[MS2] Rb3AgAu2C6N6 (P-1) (remark: doubtful: it includes the strain energy of another functional's geometry): energy relative to the composition-weighted average of RbAuC2N2 and RbAgC2N2 in their R-3 forms = -0.619 meV/atom